Within r²SCAN+rVV10//rev-vdW-DF2, the reaction Hf(cyclo[CCHCHCHCH])* → Hf* + cyclo[CCHCHCHCH]* on Hf/N-terminated HfN(100) (remark: this method puts whole depositions too far uphill; the program warned about an electronic state) is found to have a reaction energy for separately adsorbed reactants and products of 1.47 eV.
H₂* → 2 H* on F-precovered Mo(110) (10.7 F/nm²) (surface cell area 1.12 nm²) was studied in RPBE//rev-vdW-DF2 (remark: not checked against measurements; an adsorbed state may be short-lived; the layer has a lower arrangement that the search missed), where its reaction energy for separately adsorbed reactants and products equals -0.89 eV.
The reaction MoCp2H2 → MoH(C5H5)2* + H* (MoCp2H2 = bis(cyclopentadienyl)dihydridomolybdenum) at a full inhibitor layer of (dimethylamino)trimethylsilane (bound by SiMe3(NMe2) → SiC5H14N* + ½ H2; 2.0 per nm²) on W (110), bare (1.48 nm² supercell) was studied in optB88-vdW//r²SCAN+rVV10 (remark: not checked against measurements; the inhibitors move aside, over an unknown barrier), where its adsorbed-product state energy with respect to the isolated reactants equals -0.65 eV.
Within RPBE//rev-vdW-DF2, the reaction SiBrI* → SiBr* + I* on Si-terminated tetragonal MoSi2(112) (remark: not checked against measurements; the surface itself rearranges) is found to have a reaction energy for separately adsorbed reactants and products of -0.44 eV.
Within ωB97M-V//r²SCAN+rVV10, the reaction O-H* + (O)2Hf(NMe2)2* → (O)3Hf(NMe2)* + HNMe2 (later ligand exchange; following O-H* + Hf(NMe2)4 → O-Hf(NMe2)3* + HNMe2 and then O-H* + O-Hf(NMe2)3* → (O)2Hf(NMe2)2* + HNMe2; the grafted Hf is bonded to three O of the surface) on hydroxylated monoclinic HfO2(001), with 7.6 bridging OH per nm² (1.06 nm² cell) (remark: not checked against measurements; may be largely strain) is found to have a reaction energy including product desorption of 0.92 eV, a pre-desorption reaction energy (to adsorbed products) of -0.31 eV and an E_des of the gaseous product of 1.23 eV.
Within r²SCAN+rVV10//rev-vdW-DF2, CHNC(a) → CH(a) + CN(a) on the ruthenium (101̄1) surface (remark: not checked against measurements) is found to have a reaction energy for separately adsorbed reactants and products of -1.68 eV.
Within RPBE//rev-vdW-DF2, the dissociation of adsorbed Al(CH₃CH(CH₂)CH₃)(CH₂CHCH₂) into adsorbed Al(CH₂CHCH₂) and adsorbed CH₃CH(CH₂)CH₃ on Al/Rh-terminated RhAl(110) (remark: this method puts whole depositions too far uphill) is found to have a reaction energy for separately adsorbed reactants and products of 0.37 eV.
Within r²SCAN+rVV10, the etch step HF(g) → F (on 1 Zr) + H (on 1 O) (HF splitting its H-F bond, starting over Zr and O) on bare monoclinic ZrO2(001) (1.07 nm² cell) (remark: not checked against measurements; the surface is metastable, as it has a lower form) is found to have a ΔE_rxn from isolated reactants to product of -2.99 eV.
Within RPBE//rev-vdW-DF2, the reaction CH2CHCH2* → CH2CCH2* + H* on Cu(111) (remark: not checked against measurements) is found to have a reaction energy for separately adsorbed reactants and products of 1.06 eV.
the reaction Ti(NH2)Cl4* → Ti(NH2)Cl3* + Cl* on N/Ti-terminated TiN(100) was studied in RPBE//rev-vdW-DF2 (remark: this method puts whole depositions too far uphill), where its reaction energy for separately adsorbed reactants and products equals -0.72 eV.
Within optB88-vdW//rev-vdW-DF2, the elementary step CHC* → CH* + C* on CoSi₂(110) with mixed Co/Si termination (remark: not checked against measurements) is found to have a reaction energy for separately adsorbed reactants and products of 0.16 eV.
Within rev-vdW-DF2, the AlH₂ + CoCl₂ → AlH₂Cl + CoCl reaction with all species adsorbed on Al/Co-terminated CoAl(110) (remark: this method puts whole depositions too far uphill; the program warned about an electronic state) is found to have a reaction energy for separately adsorbed reactants and products of -1.03 eV.
SiBrCl₂* → SiBrCl* + Cl* on Si-terminated TiSi(210) (b < c < a) was studied in optB88-vdW//rev-vdW-DF2 (remark: not checked against measurements), where its reaction energy for separately adsorbed reactants and products equals -0.16 eV.
The reaction Si-N + HCl → Si-Cl + H-N of one molecule with one Si-N bond in amorphous Si₃₆N₂₂C₂₈H₅₄ (SiCN:H, [H] = 39 at.%) (for one typical Si–N bond of length 1.77 Å, Si bound to 3 N and 1 C, departing N bound to 3 Si, Si–N–Si angles of 118° and 122° to this bond) was studied in r²SCAN on r²SCAN+rVV10 geometries (remark: the same calculation in r2SCAN+rVV10 missed its lab check on reaction energies; the glass is a bond-switching model), where its product-state energy with the free molecule plus empty glass as the zero of energy (negative = more stable) equals -0.52 eV.
Within RPBE//rev-vdW-DF2, the reaction HF* → F* + H* on Ru/Si-terminated CsCl-type RuSi(110) (remark: not checked against measurements) is found to have a reaction energy for separately adsorbed reactants and products of -0.67 eV.
The etch step (*N)2(*NH)SiBr + HF(g) + H2O(g) → (*N)2SiBrF···*NH2 + H2O(g) (HF adding across the Si-N back bond (to *NH), with H2O as the proton's relay) on β-phase Si₃N₄ (0001) surface functionalized with NH₂ at 6.0 groups/nm² and NH at 6.0 groups/nm² (1.50 nm² surface cell) was studied in HSE06-D3(BJ)//r²SCAN+rVV10 with a CCSD(T) cluster correction (remark: not checked against measurements; other bonds change too; the product isn't quite the equation's), where its overall reaction energy (isolated reactants to isolated products) equals -1.09 eV, its relative energy of the adsorbed product state (separated reactants = 0) equals -1.64 eV and its desorption energy of the gas-phase product equals 0.55 eV.
The reaction O-H* + Ru(C6H6)(chd) → O-Ru(chd)(C6H6·H)* (Ru(C6H6)(chd) = (benzene)(1,3-cyclohexadiene)ruthenium) on amorphous Ta₂O₅ with 4.7 OH/nm² (1.27 nm² supercell) was studied in optB88-vdW//r²SCAN+rVV10 (remark: not checked against measurements; one patch of a glass that a learned potential made; the slab has a lower form), where its annealed-surface reaction energy, separated reactants to adsorbed products equals -0.85 eV.
Within r²SCAN+rVV10//rev-vdW-DF2, Al(CH₃)F(a) → AlF(a) + CH₃(a) on the rhodium (111) surface (remark: this method puts whole depositions too far uphill; the slab's lower magnetic state isn't used) is found to have a reaction energy for separately adsorbed reactants and products of -0.21 eV.
Within ωB97M-V//r²SCAN+rVV10, the etch step *Sr + *OH + HCl(g) + H2O(g) → *Sr-Cl + H2O(g) + H2O(g) (HCl turning OH into H2O, with H2O as the proton's relay, with its Cl going to Sr) on hydroxylated tetragonal SrTiO3(001), SrO-ended, with 3.3 OH that bridge two Sr and 3.3 lattice OH per nm² (1.21 nm² cell) (remark: not checked against measurements; the surface is metastable, as it has a lower form) is found to have an overall reaction energy, separated reactants to separated products of -1.15 eV.
The reaction Cl* + H* → HCl(g) (recombinative desorption) at an adatom and the nearest rest atom (N-H and Ga-Cl) on otherwise hydrogen-covered (0001) surface of GaN in its (2 × 2) reconstruction with nitrogen adatoms (1.05 nm² surface cell) was studied in HSE06-D3(BJ)//r²SCAN+rVV10 (remark: not checked against measurements), where its reaction energy including product desorption equals 4.67 eV.
The etch step (*Ge)SiCl3 → *GeCl + SiCl2(g) (SiCl2 leaving; once the site has reacted with 2 Cl2) on Si₀.₅Ge₀.₅(100)(2×1) with two Cl per dimer (one on each atom) (at the Si that starts bonded to Cl at 2.07, Cl at 2.07, Cl at 2.08, Cl at 2.69 and Ge at 2.55 Å, whose 2.07 Å bond breaks, whose 2.55 Å bond breaks, 1.22 nm² cell) was studied in rev-vdW-DF2//r²SCAN+rVV10 (remark: not checked against measurements; includes the strain of a crowded layer; may include the relief of strain in an etched pit; one random arrangement of the alloy; other bonds change too), where its reaction energy (to the adsorbed products, before desorption) equals 0.65 eV.
Within rev-vdW-DF2//r²SCAN+rVV10, the reaction Si-H* + HfCl4 → Si-Cl* + HfHCl3 on Si(100) (2×1) reconstructed surface with every dimer atom capped by one H (1.18 nm² supercell) (remark: not checked against measurements) is found to have an adsorbed-product state energy with respect to the isolated reactants of 0.52 eV, an overall reaction energy, separated reactants to separated products of 1.11 eV and a product desorption energy of 0.59 eV.
the TaN(101̄1) surface reaction CH₃C(CH₃)NH* → CH₃C(CH₃)N* + H* (ε phase, N-terminated slab) was studied in RPBE//rev-vdW-DF2 (remark: not checked against measurements), where its reaction energy for separately adsorbed reactants and products equals -0.64 eV.
The reaction SnH3* → SnH* + H2(g) (elimination from an adsorbed fragment; the group's H leaves with one of its own H atoms) at the two atoms of one dimer (Ge-SnH3 and Ge-H) on Ge(001)-(2×1):H surface, apart from the reacting sites (2.56 nm² surface cell) was studied in RPBE//r²SCAN+rVV10 (remark: not checked against measurements; the surface rearranged as it relaxed), where its reaction energy including product desorption equals 0.31 eV, its pre-desorption reaction energy (to adsorbed products) equals 0.33 eV and its E_des of the gaseous product equals -0.02 eV.
the reaction (Cp)* → cyclo[CCHCHCHCH]* + H* on Al/Ni-terminated NiAl(110) precovered with 12.8 Al per nm² (0.94 nm² cell) was studied in r²SCAN+rVV10//rev-vdW-DF2 (remark: not checked against measurements; the surface itself rearranges), where its reaction energy for separately adsorbed reactants and products equals 0.45 eV.
Within r²SCAN+rVV10, the reaction MoO2Cl2 → MoO2Cl* + Cl* at a full inhibitor layer of butanethiol (bound by BuSH + OH* → C4H9S* + H2O; 5.2 per nm²) on amorphous InGaZnO₄ with 6.9 OH/nm² (1.16 nm² supercell) (remark: not checked against measurements; one patch of a glass that a learned potential made; the slab has a lower form) is found to have an adsorbed-product state energy with respect to the isolated reactants of 0.01 eV.
WOI* → WO* + I* on the Si-terminated tetragonal WSi₂(112) surface was studied in RPBE//rev-vdW-DF2 (remark: this method puts whole depositions too far uphill), where its reaction energy for separately adsorbed reactants and products equals -0.11 eV.
The reaction O-H* + SiMe(NMe2)3 → O-SiMe(NMe2)2* + HNMe2 (SiMe(NMe2)3 = tris(dimethylamino)(methyl)silane) on amorphous SiO₂ with 4.1 OH/nm² (1.45 nm² supercell) was studied in r²SCAN+rVV10 (remark: not checked against measurements; one patch of a glass that a learned potential made; the slab has a lower form), where its adsorbed-product state energy with respect to the isolated reactants equals -1.58 eV, its overall reaction energy, separated reactants to separated products equals -1.30 eV and its product desorption energy equals 0.29 eV.
The reaction SiH2* → SiH* + H* (decomposition of an adsorbed fragment; the group's H moves to a surface Si atom that is bonded to its site) bridging neighbouring atoms of two dimers in one row (Si and Si) on otherwise clean Si(001)-2×1 with one P atom in the nearest like top site not bonded to the site (2.36 nm² surface cell) was studied in r²SCAN+rVV10 (remark: not checked against measurements), where its ΔEr (product at best site found) equals -0.36 eV.
the CHCHCHC* → CHCHCH* + C* step on silicon-terminated C54-TiSi₂(111) was studied in r²SCAN+rVV10//rev-vdW-DF2 (remark: not checked against measurements; the surface itself rearranges), where its reaction energy for separately adsorbed reactants and products equals -0.15 eV.
Within rev-vdW-DF2, *SiH₂Br₂ → *SiHBr₂ + *H on TaSi₂(101̄2) (Si-terminated) (remark: not checked against measurements) is found to have a reaction energy for separately adsorbed reactants and products of -0.36 eV.
Within HSE06-D3(BJ)//r²SCAN+rVV10, the reaction [C6H6N]* + TiCl4 → Cl* + [C6H6N]TiCl3 at a full inhibitor layer of aniline (bound by aniline + OH* → C6H6N* + H2O; 2.7 per nm²) on amorphous TiO₂ with 4.1 OH/nm² (1.46 nm² supercell) (remark: not checked against measurements; one patch of a glass that a learned potential made) is found to have an overall reaction energy, separated reactants to separated products of 0.20 eV.